Calculated properties

r2SCAN+rVV10 predicts that trigonal CaHfCl₆ (P-31c) has an elastic constant (C11) of 29.1 GPa, an elastic constant (C12) of 16.3 GPa, an elastic constant (C13) of 4.9 GPa, an elastic constant (C33) of 20.8 GPa, an elastic constant (C44) of 5.7 GPa and an elastic constant (C15) of -1.5 GPa.